Calculated properties

| Formula | Symmetry | Theory | Result |
|---|---|---|---|
| GeSi6C6Sn | No. 8 | HSE | density of states within about 0.4 eV of the Fermi level 0.063 states/eV per atom |
| Cs2Cu2Cd2Se3S | No. 8 | r2SCAN+rVV10 | formation energy -0.85 eV/atom |